Task: estimate the r2SCAN result for Na2LiAlH6 (space group R-3, rhombohedral).
Answer: volume 9.7 Å³/atom